Sc4Ge3Se (space group Cmcm)
functional: r2SCAN
calculated band gap: 0.00 eV

rhombohedral magnesium gallium sulfide (MgGa₂S₄) (space group R3̄m)
functional: HSE06+D3
calculated least direct gap: 2.41 eV
calculated band gap with spin-orbit coupling: 2.37 eV
density: 3.47 g/cm³
energy above competing phases: 8 meV/atom

orthorhombic PdIn₃ (space group Cmcm)
functional: r2SCAN
magnetic moment: 0.00 μB per atom

tetragonal ZnBeO₂ (space group I4̄2d)
functional: QSGW with the vertex
band gap by QSGW with the vertex: 6.20 eV
least direct gap by QSGW with the vertex: 6.20 eV